Simulation summary

[r²SCAN+rVV10] γ-Ca2O4Si: total magnetic moment per atom = 0.00 Bohr magnetons per atom
[r²SCAN] Hf3InN (Cmcm): B_0 = 149 GPa
[r²SCAN] C3Hf2Ta2 (C2/m, No. 12): modulus of rigidity (G) = 157 GPa, Young's modulus (Y) = 384 GPa
[r²SCAN] C5MoTi4 (I4/m, No. 87): ΔE_f = -0.82 eV/atom
[r²SCAN+rVV10] GaGeAs (Imm2): B_0 = 73 GPa
[derived from VASP (r²SCAN) and from the RPA on formation and cohesion (on r²SCAN's orbitals)] AsRuTi (Ima2, No. 46): formation energy difference (RPA − DFT) = 0.04 eV/atom
[r²SCAN+rVV10] F7KSc2 (Cmmm, No. 65): calculated bandgap = 6.57 eV
[r²SCAN] Fe2Ir (Cmcm): B_0 = 221 GPa
[r²SCAN] GaNiTa4 (P4/mcc, No. 124): modulus of rigidity (G) = 131 GPa, Young's modulus (Y) = 327 GPa
[r²SCAN+U] Ba2GdCu3O6 (P4/mmm): largest atomic magnetic moment = 6.89 Bohr magnetons, magnetisation μ_0M = 0.00 T, E(lowest non-FM order) − E(FM) = -116 meV per magnetic atom
[r²SCAN+rVV10] Ca3LaSb3 (P213, No. 198), (310) facet: surface energy γ = 0.90 J/m²
[r²SCAN+U] perovskite O3ScV: ΔE_f = -3.20 eV/atom
[r²SCAN] Al3GePd4 (R3, No. 146): ΔE_f = -0.78 eV/atom
[the RPA on a second structure type (on r²SCAN's orbitals)] half-Heusler BiPdY: RPA total energy of the ZrBeSi-type polymorph relative to this structure = 191 meV atom⁻¹, absolute value of ΔE_RPA relative to the ZrBeSi structure type = 191 meV atom⁻¹
[rev-vdW-DF2] CuLuSb2 (P4/nmm, No. 129): mass density = 9.17 g/cm^3, energy above the convex hull of competing phases = 18 meV atom⁻¹, electronic DOS g(E_F) = 0.33 per eV per atom
[r²SCAN] Zr2VMn3 (P63/mmc): cell volume per atom = 16.6 Å³ per atom
[r²SCAN] Ru4SiV3 (P4/mmm, No. 123): total magnetic moment per atom = 0.31 Bohr magnetons per atom
[G0W0@HSE06 with spin-orbit coupling] HgSe4SnTl2 (I-42m, No. 121): E_inv (G0W0, negative for inverted bands) = 2.44 eV, energy margin of the topological classification (G0W0) = 2.44 eV
[r²SCAN] Al2Mg2S3Te2 (P-3m1, No. 164): mass density = 3.40 g/cm^3, energy above the convex hull of competing phases = 32 meV atom⁻¹, cohesion energy = 3.83 eV/atom
[r²SCAN] CaTiF6 (Fm-3m): ΔE_f = -3.91 eV/atom
[r²SCAN] Mg2NSn (P63/mmc, No. 194): ΔE_f = -0.57 eV/atom
[r²SCAN] Ga4HoTi2 (I4/mmm, No. 139) (remark: 4f moments left out): largest atomic magnetic moment = 0.75 Bohr magnetons, magnetisation μ_0M = 0.00 T, absolute spin polarisation at the Fermi level = 0.00 %, E(lowest non-FM order) − E(FM) = -13 meV per magnetic atom
[the RPA on the spins' coupling (on r²SCAN+U's orbitals)] CaCo4(TeO3)4Br2 (C2/c) (remark: too small to rank the orders): RPA ferromagnetic stabilization energy = -3 meV per magnetic atom
[r²SCAN+rVV10] PSbSnZn (I212121, No. 24), (101) facet (remark: may be polar): surface energy γ = 0.74 J/m²